Computed values

| compound | space group | case | functional | remark | surface formation energy [J/m2] |
|---|---|---|---|---|---|
| nickel monosilicide(100) surface | Pmmn, No. 59 | 7.4 Å thick film | SevenNet-0 (machine-learned potential) | doubtful | 1.22 |